Computed values

Within r²SCAN, BaAs₂ (Pc) is found to have a bulk elastic modulus of 29 GPa.
Within r²SCAN, the (101) facet of Sc₂AlB₆ (Pbam) is found to have an E_surf of 2.63 J m-2.
Rb₂Hg₃Sn₂S₈ (P2₁/c) was studied in HSE, where its theoretical direct gap E_g^dir equals 2.74 eV.
Pb₃TiO₅ (Pmm2) was studied in r²SCAN+rVV10, where its bulk elastic modulus equals 55 GPa.